DFT results

[DFT (r2SCAN)] ThB2 (space group P6/mmm): phonon-limited resistivity at 300 K along the most conductive direction (r2SCAN) = 12.66 micro-ohm cm, resistivity anisotropy ρ_max/ρ_min (r2SCAN) = 1.16, phonon contribution to the resistivity at 77 K (Ziman formula, r2SCAN meta-GGA) = 1.42 micro-ohm cm, phonon-limited temperature coefficient of resistivity α (r2SCAN, 300 K) = 0.46 % per K, Drude relaxation time at 300 K = 17.4 fs, unscreened plasma frequency ωp from the r²SCAN functional = 4.49 eV